Within harmonic transition-state theory on RPBE//rev-vdW-DF2, dissociation of adsorbed SiClI3 into SiClI2* and I* on Si-terminated TaSi2(10-12) (remark: the reactant is unbound in this method, so this means little) is found to have a lg(k_fwd/s⁻¹) at 200 °C of 11.3, a lg(k_fwd/s⁻¹) at 300 °C of 11.5 and a lg(k_fwd/s⁻¹) at 400 °C of 11.7. Within harmonic transition-state theory on r²SCAN+rVV10//rev-vdW-DF2, the dissociation of adsorbed HF into adsorbed F and H on Mo(321) (remark: the same calculation in rev-vdW-DF2 missed its lab check on barriers) is found to have a lg(k_fwd/s⁻¹) at 200 °C of 12.7, a lg(k_fwd/s⁻¹) at 300 °C of 12.7, a lg(k_fwd/s⁻¹) at 400 °C of 12.7, a log10 of the reverse reaction rate per site in s⁻¹ at unit coverages and 300 °C of -7.6 and a log10 of the reaction probability per incident gas molecule at 300 °C of 0.0. Within harmonic transition-state theory on RPBE//rev-vdW-DF2, the surface reaction BI2_ads → BI_ads + I_ads on single-crystal Cu(111) (remark: no saddle, as the path falls straight to the products) is found to have a lg(k_fwd/s⁻¹) at 200 °C of 12.2, a lg(k_fwd/s⁻¹) at 300 °C of 12.2, a lg(k_fwd/s⁻¹) at 400 °C of 12.2 and a log10 of the reverse reaction rate per site in s⁻¹ at unit coverages and 300 °C of 5.9. dissociation of adsorbed CH2CHCCH into CH2CHCC* and H* on Al-terminated Al3Ta(110) was studied in harmonic transition-state theory on rev-vdW-DF2 (remark: this method missed its lab check on barriers), where its lg(k_fwd/s⁻¹) at 200 °C equals 1.9, its lg(k_fwd/s⁻¹) at 300 °C equals 3.9, its lg(k_fwd/s⁻¹) at 400 °C equals 5.4, its log10 of the reverse reaction rate per site in s⁻¹ at unit coverages and 300 °C equals 5.5 and its log10 of the reaction probability per incident gas molecule at 300 °C equals 0.0. the reaction Ti(N(CH3)2)2(Cp)* → Ti(N(CH3)2)(Cp)* + N(CH3)2* on N/Ti-terminated TiN(100) was studied in harmonic transition-state theory on rev-vdW-DF2 (remark: this method missed its lab check on barriers), where its lg(k_fwd/s⁻¹) at 200 °C equals 0.2, its lg(k_fwd/s⁻¹) at 300 °C equals 2.6, its lg(k_fwd/s⁻¹) at 400 °C equals 4.3 and its log10 of the reverse reaction rate per site in s⁻¹ at unit coverages and 300 °C equals 4.8. Within harmonic transition-state theory on rev-vdW-DF2, the reaction Al(CH3)3* → Al(CH3)2* + CH3* on Al-terminated θ-CuAl2(001) precovered with 1.6 acac per nm² (1.83 nm² cell, acac: acetylacetonate) (remark: this method missed its lab check on clean surfaces' barriers; the surface itself rearranges; may be too fast, as any rise to the separated fragments isn't counted) is found to have a lg(k_fwd/s⁻¹) at 200 °C of 8.0, a lg(k_fwd/s⁻¹) at 300 °C of 8.7 and a lg(k_fwd/s⁻¹) at 400 °C of 9.1. the elementary step CHNH2* → NH2* + CH* on HfN(100) with mixed Hf/N termination was studied in harmonic transition-state theory on optB88-vdW//rev-vdW-DF2 (remark: the same calculation in rev-vdW-DF2 missed its lab check on barriers; the program warned about an electronic state), where its lg(k_fwd/s⁻¹) at 200 °C equals 3.4, its lg(k_fwd/s⁻¹) at 300 °C equals 5.1, its lg(k_fwd/s⁻¹) at 400 °C equals 6.3 and its log10 of the reverse reaction rate per site in s⁻¹ at unit coverages and 300 °C equals -0.7. Within harmonic transition-state theory on optB88-vdW//rev-vdW-DF2, the reaction SiF3N(CH3)2* → N(CH3)2* + SiF3* on Ni-terminated δ-Ni2Si(100) (axes b < a < c) (remark: the same calculation in rev-vdW-DF2 missed its lab check on barriers; DFT didn't follow the whole path) is found to have a lg(k_fwd/s⁻¹) at 200 °C of 2.3, a lg(k_fwd/s⁻¹) at 300 °C of 4.1, a lg(k_fwd/s⁻¹) at 400 °C of 5.3, a log10 of the reverse reaction rate per site in s⁻¹ at unit coverages and 300 °C of 3.2 and a log10 of the reaction probability per incident gas molecule at 300 °C of -4.2. Within harmonic transition-state theory on RPBE//rev-vdW-DF2, the reaction MeCpH* → (MeCp)* + H* on Ir(211) (MeCpH: 1-methylcyclopentadiene) is found to have a lg(k_fwd/s⁻¹) at 200 °C of 5.7, a lg(k_fwd/s⁻¹) at 300 °C of 7.0, a lg(k_fwd/s⁻¹) at 400 °C of 7.9, a log10 of the reverse reaction rate per site in s⁻¹ at unit coverages and 300 °C of 3.8 and a log10 of the reaction probability per incident gas molecule at 300 °C of 0.0. the reaction CH* → C* + H* on Al/Co-terminated CoAl(110) was studied in harmonic transition-state theory on RPBE//rev-vdW-DF2, where its lg(k_fwd/s⁻¹) at 200 °C equals 1.8, its lg(k_fwd/s⁻¹) at 300 °C equals 3.8 and its lg(k_fwd/s⁻¹) at 400 °C equals 5.2. Within harmonic transition-state theory on rev-vdW-DF2, the reaction cymene* → cyclo[C(CH(CH3)2)CHCHC(CH2)CHCH]* + H* on Ru(0001) (cymene: p-cymene) (remark: this method missed its lab check on barriers) is found to have a lg(k_fwd/s⁻¹) at 200 °C of 11.9, a lg(k_fwd/s⁻¹) at 300 °C of 12.2, a lg(k_fwd/s⁻¹) at 400 °C of 12.3, a log10 of the reverse reaction rate per site in s⁻¹ at unit coverages and 300 °C of 6.5 and a log10 of the reaction probability per incident gas molecule at 300 °C of 0.0. the reaction SiH3CH2CHCH2* → CH2CHCH2* + SiH3* on Co/Si-terminated CoSi(100) was studied in harmonic transition-state theory on r²SCAN+rVV10//rev-vdW-DF2 (remark: the same calculation in rev-vdW-DF2 missed its lab check on barriers; it probably has a faster way to split; the slab's lower magnetic state isn't used), where its lg(k_fwd/s⁻¹) at 200 °C equals 1.1, its lg(k_fwd/s⁻¹) at 300 °C equals 3.3, its lg(k_fwd/s⁻¹) at 400 °C equals 4.8, its log10 of the reverse reaction rate per site in s⁻¹ at unit coverages and 300 °C equals 0.8 and its log10 of the reaction probability per incident gas molecule at 300 °C equals 0.0. Within harmonic transition-state theory on rev-vdW-DF2, the reaction Ti(CH3CH(CH2)CH3)Cl3* → TiCl3* + CH3CH(CH2)CH3* on Al-terminated γ-TiAl(110) (remark: this method missed its lab check on barriers) is found to have a lg(k_fwd/s⁻¹) at 200 °C of 7.6, a lg(k_fwd/s⁻¹) at 300 °C of 8.7, a lg(k_fwd/s⁻¹) at 400 °C of 9.4 and a log10 of the reverse reaction rate per site in s⁻¹ at unit coverages and 300 °C of 10.0. loss of N(CH3)2 from surface-bound AlH(N(CH3)2), giving AlH* + N(CH3)2*, on Al/Ni-terminated NiAl(110) was studied in harmonic transition-state theory on RPBE//rev-vdW-DF2, where its lg(k_fwd/s⁻¹) at 200 °C equals 0.9, its lg(k_fwd/s⁻¹) at 300 °C equals 3.0, its lg(k_fwd/s⁻¹) at 400 °C equals 4.4 and its log10 of the reverse reaction rate per site in s⁻¹ at unit coverages and 300 °C equals 9.8. Within harmonic transition-state theory on r²SCAN+rVV10//rev-vdW-DF2, the reaction CH3O* → CH3* + O* on Si-terminated ZrSi2(021) (axes c < a < b) (remark: the same calculation in rev-vdW-DF2 missed its lab check on barriers) is found to have a lg(k_fwd/s⁻¹) at 200 °C of -5.0, a lg(k_fwd/s⁻¹) at 300 °C of -1.8, a lg(k_fwd/s⁻¹) at 400 °C of 0.5 and a log10 of the reverse reaction rate per site in s⁻¹ at unit coverages and 300 °C of -14.4. Within harmonic transition-state theory on RPBE//rev-vdW-DF2, cleavage of hydrogen from surface-bound CHOH, with HCO and H both staying adsorbed, on tetragonal MoSi2(112) terminated by silicon (remark: the surface itself rearranges) is found to have a lg(k_fwd/s⁻¹) at 200 °C of 7.1, a lg(k_fwd/s⁻¹) at 300 °C of 8.2 and a lg(k_fwd/s⁻¹) at 400 °C of 9.0.